Simulation summary

## clean Mo(110), band of the antisymmetric deformation of CH3 bonded to In and Mo (the higher in wavenumber of 2 such; one mode per cell) at the reacting site after the step InMe3 → InMe2* + Me*, supercell cross-section 1.1 nm²
r2SCAN+rVV10 results
remark: not checked against measurements; the product may have lower forms
per-cell infrared absorption intensity for light polarized normal to the surface: 4.1 km/mol

## clean Cu(111), band of the skeletal bend at C bonded to Mo and O (mixed with the skeletal bend at Mo bonded to five C and four Cu; the 3rd highest in wavenumber of 3 such; 3 modes per cell) at the reacting site after the step Mo(CO)6 → Mo(CO)5* + CO*, supercell cross-section 0.9 nm²
rev-vdW-DF2 results
remark: not checked against measurements; the product may have lower forms
per-cell infrared absorption intensity for light polarized normal to the surface: 0.0 km/mol

## hydroxylated monoclinic HfO2(-111) with terminal and bridging OH densities of 2.3 and 2.3 nm⁻² respectively, band of the antisymmetric C-H stretch of CH3 bonded to C (3 modes per cell) at the reacting site after the step O-H* + AlEt3 → O-AlEt2* + C2H6, supercell cross-section 1.3 nm²
rev-vdW-DF2 results
remark: not checked against measurements; the product may have lower forms
per-cell infrared absorption intensity for light polarized normal to the surface: 61 km/mol

## Ge(100)-(2×1), with one H on each dimer atom, band of the antisymmetric N-C stretch of CH3 bonded to N (3 modes per cell) at the reacting site after the step Ge-H* + Hf(NMe2)4 → Ge-Hf(NMe2)3* + HNMe2, 1.3 nm² cell
r2SCAN+rVV10 results
remark: not checked against measurements; the product may have lower forms
per-cell infrared absorption intensity for light polarized normal to the surface: 22 km/mol

## a-InGaZnO4 (6.9 OH/nm²), band of the antisymmetric C-H stretch of CH3 bonded to C (4 modes per cell) at the reacting site before the step O-SiH2(NEt2)* + H2O → O-SiH2(OH)* + HNEt2 (earlier: SiH2(NEt2)2 binds at O-H and loses NEt2 as HNEt2), supercell cross-section 1.2 nm²
rev-vdW-DF2 results
remark: not checked against measurements; one small patch, and a learned potential made the glass
per-cell infrared absorption intensity for light polarized normal to the surface: 37 km/mol

## SiO2(101) (α-cristobalite, 4.9 single silanols/nm²), band of the Si-O stretch of OH bonded to Si (mixed with the motion of the slab's own bonds; 5 modes per cell) at the reacting site after the step O-SiMe3* + Si2Cl6 → O-Si(SiCl3)Cl2* + SiMe3Cl (earlier: SiMe3(NMe2) binds at O-H and loses NMe2 as HNMe2; SiCl3 = trichlorosilyl), supercell cross-section 1.6 nm²
rev-vdW-DF2 results
remark: not checked against measurements; the product may have lower forms
per-cell infrared absorption intensity for light polarized normal to the surface: 97 km/mol

## otherwise hydrogen-terminated Si(110) surface, band of the rock of GeH2 bonded to Ge and Si (mixed with the rock of GeH3 bonded to Ge; one mode per cell) at the reacting site after the step Ge2H6(g) → Ge2H5* + H* (at two bonded surface atoms (bare Si and bare Si)), supercell cross-section 1.3 nm²
PBEsol results
remark: not checked against measurements; the product may have lower forms; less sure, as it couples to atoms that were held; rough, from few k-points
IIR per cell (in-plane, x + y): 6.3 km/mol

## p(2×2)-O on Ru(0001) at a quarter monolayer in hcp hollows, band of the antisymmetric deformation of CH3 bonded to N (mixed with the umbrella of CH3 bonded to N; the 3rd highest in wavenumber of 3 such; one mode per cell) at the reacting site after the step SiMe3(NMe2) → SiMe3* + NMe2*, supercell cross-section 1.0 nm²
PBEsol results
remark: not checked against measurements; the product may have lower forms
per-cell infrared absorption intensity for light polarized normal to the surface: 0.5 km/mol

## β-Si3N4(0001) with 6.0 OH/nm² and 6.0 NH/nm², band of the antisymmetric N-C stretch of CH3 bonded to N (3 modes per cell) at the reacting site after the step O-H* + Hf(NMe2)4 → O-Hf(NMe2)3* + HNMe2, supercell cross-section 1.5 nm²
rev-vdW-DF2 results
remark: not checked against measurements; the product may have lower forms
per-cell infrared absorption intensity for light polarized normal to the surface: 18 km/mol

## clean α-Al2O3(0001) surface, band of the Al-O stretch of O bonded to three Al and Hf (mixed with the Hf-O stretch of O bonded to Al and Hf; symmetric Hf-O stretch of O bonded to three Al and Hf; one mode per cell) at the reacting site after the step HfCl3* → HfCl2* + Cl* (earlier: HfCl4 dissociates at its bond to Cl), supercell cross-section 1.4 nm²
PBEsol results
remark: not checked against measurements; other bonds also changed, which the equation doesn't show; the product may have lower forms
per-cell infrared absorption intensity for light polarized normal to the surface: 15 km/mol

## AlN(10-10) surface with each top-layer Al capped by one NH2 and each top-layer N by one H, band of the bend of NH bonded to three Al (the 3rd highest in wavenumber of 3 such; 2 modes per cell) at the reacting site after the step N-H* + N-Hf(NH2)3* → (N)2Hf(NH2)2* + NH3 (earlier: HfCl4 binds at N-H and loses Cl as HCl, then NH3 replaces the grafted group's Cl with NH2, releasing HCl (three times)), supercell cross-section 0.9 nm²
r2SCAN+rVV10 results
remark: not checked against measurements; the product may have lower forms
per-cell infrared absorption intensity for light polarized normal to the surface: 36 km/mol

## anatase TiO2(001) bearing 4.7 terminal OH per nm², band of the O-H stretch of hydrogen-bonded OH bonded to Ti (the higher in wavenumber of 2 such; one mode per cell), supercell cross-section 1.3 nm²
rev-vdW-DF2 results
remark: not checked against measurements; the real surface's full reconstruction is left out
per-cell infrared absorption intensity for light polarized normal to the surface: 9.9 km/mol